At the PBEsol level, cubic indium(III) oxide shows a nearest-neighbor O–In distance of 2.14 angstrom, a bond-stretching force constant k between O and its nearest In neighbor of 5.8 eV/Å², an O–In distance to the 2nd nearest In atom of 2.19 angstrom, an O–In stretching force constant for the 2nd nearest In atom of 4.2 eV/Å², a 3rd shortest O–In interatomic distance of 2.21 angstrom and an O–In stretching force constant for the 3rd nearest In atom of 3.5 eV/Å².